DFT results

According to r²SCAN+rVV10, LaMgInTe<sub>3</sub> (lanthanum magnesium indium telluride) (Cmcm) has a m<sub>e</sub>*[100] of 0.45 m_0, a b-axis electron effective mass of 0.72 m_0 and an electron effective mass along c of 1.2 m_0.

According to r²SCAN+rVV10, NaCu2TeCl8 (P-1) has an effective electron mass at 3° to the [111] direction of 1.3 m_0 and an electron effective mass at 12° from the b axis of 8.1 m_0.

At the r²SCAN+U level, K<sub>3</sub>Ca<sub>2</sub>WO<sub>6</sub> (potassium calcium tungsten oxide) (C2/m) shows an effective mass of electrons at an angle of 3° to the crystallographic a axis of 1.6 m_0, a b-axis electron effective mass of 3.8 m_0 and a conduction-band effective mass at 3° from the normal to the (001) plane of 3.9 m_0.

According to r²SCAN+rVV10, C<sub>11</sub>H<sub>17</sub>NO<sub>5</sub> (P2<sub>1</sub>) has an effective mass of electrons at an angle of 2° to the crystallographic a axis of 8.7 m_0.

According to r²SCAN+rVV10, ScSiSe<sub>3</sub> (R-3) has an in-plane electron effective mass m*<sub>ab</sub> of 0.66 m_0.

At the r²SCAN+rVV10 level, FrCeZnSe3 (Cmcm) shows a m<sub>e</sub>*[100] of 6.4 m_0 and an electron effective mass along c of 18 m_0.

According to r2SCAN meta-GGA, AcBO<sub>3</sub> (Pnma) has a m<sub>e</sub>*[100] of 0.35 m_0, a b-axis electron effective mass of 0.52 m_0 and an electron effective mass along c of 0.66 m_0.

At the r²SCAN+rVV10 level, Ra<sub>2</sub>TeS (R-3m) shows an in-plane electron effective mass m*<sub>ab</sub> of 0.43 m_0 and an electron effective mass along c of 0.45 m_0.

At the r²SCAN+rVV10 level, AcHI<sub>2</sub> (R3m) shows an in-plane electron effective mass m*<sub>ab</sub> of 0.45 m_0 and an electron effective mass along c of 2.3 m_0.

According to r²SCAN+rVV10, SrLi2SiTe4 (I-42m) has an in-plane electron effective mass m*<sub>ab</sub> of 0.36 m_0 and an electron effective mass along c of 0.30 m_0.

According to r2SCAN meta-GGA, CdAlNpO<sub>6</sub> (cadmium aluminum neptunium oxide) (P-31c) has an in-plane electron effective mass m*<sub>ab</sub> of 17 m_0 and an electron effective mass along c of 42 m_0.

According to r²SCAN+rVV10, USr2K3Te6 (C2/m) has a m<sub>e</sub>*[100] of 2.1 m_0, a b-axis electron effective mass of 7.3 m_0 and an effective mass of electrons along the ab-plane normal of 18 m_0.

At the r²SCAN+rVV10 level, NaInGeTe<sub>4</sub> (I-4) shows an in-plane electron effective mass m*<sub>ab</sub> of 0.42 m_0 and an electron effective mass along c of 0.37 m_0.

According to r2SCAN meta-GGA, KMoSbO<sub>6</sub> (Ima2) has an electron effective mass along c of 3.0 m_0, a m<sub>e</sub>*[100] of 14 m_0 and a b-axis electron effective mass of 21 m_0.

According to r²SCAN+rVV10, NaTlCa<sub>2</sub>Cl<sub>8</sub> (sodium thallium calcium chloride) (P2/m) has a m<sub>e</sub>* (18° from [001]) of 1.1 m_0, a conduction-band effective mass 18° off the bc-plane normal of 1.7 m_0 and a b-axis electron effective mass of 1.8 m_0.

At the r²SCAN+U+rVV10 level, Sr3VBr8 (C222) shows an electron effective mass along c of 2.0 m_0, a m<sub>e</sub>*[100] of 2.6 m_0 and a b-axis electron effective mass of 48 m_0.

According to r²SCAN+rVV10, Cs<sub>2</sub>IrBr<sub>2</sub>F<sub>4</sub> (I4/mmm) has an electron effective mass along c of 49 m_0.

According to r²SCAN+U, ZnMnSnO<sub>4</sub> (zinc manganese tin oxide) (Imma) has a m<sub>e</sub>*[100] of 0.27 m_0, an electron effective mass along c of 0.28 m_0 and a b-axis electron effective mass of 0.28 m_0.

At the r²SCAN+rVV10 level, ZnF<sub>2</sub> (zinc fluoride) (Cmce) shows a b-axis electron effective mass of 0.47 m_0, a m<sub>e</sub>*[100] of 0.47 m_0 and an electron effective mass along c of 0.59 m_0.

According to r²SCAN+rVV10, C<sub>11</sub>H<sub>11</sub>N<sub>3</sub>O<sub>3</sub> (P2<sub>1</sub>) has a m<sub>e</sub>* (2° from [001]) of 25 m_0.

At the r2SCAN meta-GGA level, Zn<sub>2</sub>InO<sub>2</sub>(PO<sub>4</sub>) (C2/c) shows a conduction-band effective mass 12° off the bc-plane normal of 0.34 m_0 and a m<sub>e</sub>* perpendicular to that axis of 0.36 m_0.

At the r2SCAN meta-GGA level, Y<sub>3</sub>MgAlS<sub>7</sub> (yttrium magnesium aluminum sulfide) (P6<sub>3</sub>) shows an in-plane electron effective mass m*<sub>ab</sub> of 2.8 m_0 and an electron effective mass along c of 0.93 m_0.

According to r²SCAN+U, Ba<sub>2</sub>FeO<sub>4</sub> (barium iron oxide) (P2<sub>1</sub>/c) has a conduction-band effective mass 26° off the bc-plane normal of 9.7 m_0 and a b-axis electron effective mass of 36 m_0.

At the r²SCAN+rVV10 level, InSb<sub>3</sub>S<sub>6</sub> (P2<sub>1</sub>/m) shows a b-axis electron effective mass of 0.24 m_0, an effective electron mass at 16° to the [101] direction of 3.4 m_0 and an effective electron mass at 17° to the [10−1] direction of 16 m_0.

According to r2SCAN meta-GGA, CuFeSe<sub>2</sub> (copper iron selenide) (P-42m) has an in-plane electron effective mass m*<sub>ab</sub> of 2.4 m_0 and an electron effective mass along c of 8.1 m_0.

According to r²SCAN+rVV10, HoUSe<sub>4</sub> (holmium uranium selenide) (C2/m) has a b-axis electron effective mass of 3.9 m_0, a m<sub>e</sub>* (8° from [001]) of 8.6 m_0 and a conduction-band effective mass 8° off the bc-plane normal of 22 m_0.

At the r2SCAN meta-GGA level, Tl<sub>3</sub>PaV<sub>2</sub>S<sub>6</sub> (thallium protactinium vanadium sulfide) (C2/m) shows an effective electron mass at 20° to the [10−1] direction of 0.63 m_0, an effective electron mass at 8° to the [101] direction of 0.71 m_0 and a b-axis electron effective mass of 1.2 m_0.

According to r²SCAN+rVV10, FrK5Cl6 (C2/m) has a conduction-band effective mass at 11° from the normal to the (001) plane of 0.43 m_0 and a m<sub>e</sub>* perpendicular to that axis of 0.44 m_0.

According to r²SCAN+rVV10, C<sub>26</sub>H<sub>18</sub>Cl<sub>6</sub>FeN<sub>10</sub>S<sub>2</sub> (P-1) has an effective electron mass at 3° to the [1−10] direction of 1.6 m_0 and an effective electron mass at 4° to the [110] direction of 4.9 m_0.

According to r²SCAN+U, UWO<sub>5</sub> (uranium tungsten oxide) (P222<sub>1</sub>) has a b-axis electron effective mass of 7.3 m_0, an electron effective mass along c of 11 m_0 and a m<sub>e</sub>*[100] of 17 m_0.

According to r²SCAN+U, VSb(PO<sub>4</sub>)<sub>2</sub> (P2<sub>1</sub>/m) has a b-axis electron effective mass of 2.0 m_0 and a m<sub>e</sub>*[100] of 10 m_0.

According to r²SCAN+rVV10, (H<sub>3</sub>O)<sub>4</sub>(SO<sub>4</sub>)<sub>2</sub>·9H<sub>2</sub>O (Cm) has an effective electron mass at 11° to the [10−1] direction of 0.54 m_0, an effective electron mass at 14° to the [101] direction of 0.55 m_0 and a b-axis electron effective mass of 0.57 m_0.